{"compound": "bare (0001) face of ruthenium", "system": "reaction [CH3S]* + HfCp(NMe2)3 → NMe2* + [CH3S]Hf(C5H5)(NMe2)2 (HfCp(NMe2)3 = (cyclopentadienyl)tris(dimethylamido)hafnium) at a full inhibitor layer of methanethiol (bound by MeSH → CH3S* + ½ H2; 6.3 per nm²), less one molecule per cell,, 1.57 nm² of surface per supercell", "method": "r2SCAN+rVV10", "remark": "not checked against measurements; the separated products may be too high", "ΔE_rxn (separated reactants → separated products) [eV]": 1.10}
{"compound": "the gas-phase dissociative ionization e⁻ + BuPO3H2 → CH3CHCH2CH2P(O)(OH)2⁺ (rearranged) + H + 2 e⁻", "system": "parent molecule: butylphosphonic acid", "method": "r2SCAN-D4//ωB97X-D3(BJ)", "remark": "not checked against measurements", "thermochemical threshold Eth(0 K) [eV]": 9.71}
{"compound": "3C-SiC (space group F-43m) doped with 3.0×10²¹ cm⁻³ Sb occupying 6.25% of the C sites", "system": "without spin-orbit coupling, periodic arrangement of neutral dopant atoms, undoped bulk r2SCAN cell dimensions", "method": "r2SCAN", "remark": "not checked against measurements", "EF − EC (undoped host with the same number of electrons in jellium) [eV]": 0.963}
{"compound": "single W atom on free-standing pristine h-BN monolayer", "system": "TS for passing through the sheet", "method": "r2SCAN+rVV10", "ΔE_def(sheet) [eV]": 12.26}